* Co4CuAl5 (R-3m), +3% biaxial strain in the (0001) plane: CHGNet 0.3.0 (machine-learned potential) volume 12 Å³ per atom